Simulation summary

P on Si's site in Cu2CdSiSeS3 (Cm) was studied in HSE06 (remark: further charges may be stable), where its (+/−) thermodynamic transition level above the valence band edge equals 1.70 eV and its (+/−) thermodynamic transition level below the conduction band edge equals 0.39 eV.

Within DD-RSH-CAM, a N monovacancy (V_N) in SrSi₇N₁₀ (Pc) (site 2a: 0.63 0.13 0.3) (remark: further charges may be stable) is found to have a (3+/+) thermodynamic transition level above the valence band edge of 2.10 eV, a (3+/+) thermodynamic transition level below the conduction band edge of 4.23 eV, a (+/0) thermodynamic transition level above the valence band edge of 3.69 eV, a (+/0) thermodynamic transition level below the conduction band edge of 2.65 eV, a (0/−) thermodynamic transition level above the valence band edge of 3.96 eV and a (0/−) thermodynamic transition level below the conduction band edge of 2.37 eV.

Within HSE06, Na on the Ga site (Na_Ga) in β-NaGaO₂ is found to have a (−/2−) thermodynamic transition level above the valence band edge of 2.63 eV and a (−/2−) thermodynamic transition level below the conduction band edge of 2.03 eV.

Within r2SCAN+rVV10 with HSE06 band edges, substitutional O on the Cl site (O_Cl) in C₂₁H₁₄BrClN₂ (P1̄) is found to have a (0/−) thermodynamic transition level above the valence band edge of 2.20 eV and a (0/−) thermodynamic transition level below the conduction band edge of 1.82 eV.

Substitutional F on the Se site (F_Se) in ordered Mg₀.₂₅Hg₀.₇₅Se (P4̄3m) was studied in r2SCAN+rVV10 with HSE06 band edges, where its (+/0) thermodynamic transition level above the valence band edge equals 0.76 eV and its (+/0) thermodynamic transition level below the conduction band edge equals 0.00 eV.

Within HSE06, V on Li's site in Li7NbO6 (R3) (site 9b at 0.01 0.39 0.46) (remark: further charges may be stable; The perfect crystal gains by a distortion that a defect or a carrier set off in another calculation, so it is probably unstable at 0 K, and these numbers are for the undistorted form) is found to have a (+/0) thermodynamic transition level above the valence band edge of 4.08 eV, a (+/0) thermodynamic transition level below the conduction band edge of 1.28 eV, a (0/−) thermodynamic transition level above the valence band edge of 4.77 eV and a (0/−) thermodynamic transition level below the conduction band edge of 0.59 eV.

Within r2SCAN with HSE06 band edges, substitutional O on the Sb site (O_Sb) in PtSiSb (Pbca) is found to have a (0/−) thermodynamic transition level above the valence band edge of 0.07 eV and a (0/−) thermodynamic transition level below the conduction band edge of 0.31 eV.

A Si monovacancy (V_Si) in AgGeSiP₃ (Cm) was studied in r2SCAN with HSE06 band edges, where its (0/−) thermodynamic transition level above the valence band edge equals 0.04 eV, its (0/−) thermodynamic transition level below the conduction band edge equals 0.27 eV, its (−/2−) thermodynamic transition level above the valence band edge equals 0.18 eV and its (−/2−) thermodynamic transition level below the conduction band edge equals 0.13 eV.